DFT results

The titanium–oxygen complex (Ti_Si–O_i) in 4H-SiC in P63mc, #186 (4H polytype, charge -1, spin 1/2, on the quasi-cubic site of Si, about Cs symmetry, nucleus: C with 4 Si at 1.87 to 1.89 Å, 3.5 Å from the atom with the most spin, mean of 2 alike) was studied in DD-PBE0 on HSE06 geometries (remark: this charge is never the stable one; sensitive to the k-mesh), where its ¹³C isotropic hyperfine parameter a_iso equals 22.2 MHz, its ¹³C anisotropic hyperfine parameter b (A∥ = a + 2b) equals 0.72 MHz and its N↑ − N↓ in the atom's Voronoi cell equals 0.018 electrons.
Within HSE06, a germanium-vacancy complex (GeC–VC) in C in Fd-3m, #227 (charge 0, spin 1, about D3d symmetry, nucleus: C with 4 C at 1.54 to 1.56 Å, 2.46 Å from the atom with the most spin, mean of 6 alike) is found to have a ¹³C isotropic hyperfine parameter a_iso of 5.09 MHz, a ¹³C anisotropic hyperfine parameter b (A∥ = a + 2b) of 1.17 MHz, a N↑ − N↓ in the atom's Voronoi cell of 0.016 electrons, a site-projected net spin of s character (PAW sphere) of 0.002 electrons and an atomic p spin population ρp (PAW sphere) of 0.011 electrons.